rev-vdW-DF2//r²SCAN+rVV10 gives the ligand transfer F* + Si(CH3)4 → CH3* + SiF(CH3)3, which hands CH3 to a top Zr atom (originally bonded to 5 F and 3 O) on fluorine-terminated m-ZrO2(-111) with a F surface density of 18.0 nm⁻² (1.33 nm² surface cell) (remark: not checked against measurements; other bonds change too; the starting site has a lower form; the surface is metastable, as it has a lower form) a reaction energy (from the separated reactants to the adsorbed products, before desorption) of 0.44 eV.
r²SCAN+rVV10//rev-vdW-DF2 gives MoO(CH3)Cl2(ads) → MoOCl2(ads) + CH3(ads) on Mo(110) (remark: this method puts whole depositions too far uphill; a bond is so stretched that an adsorbate may be little more than its pieces) a reaction energy (each species adsorbed separately) of -0.46 eV.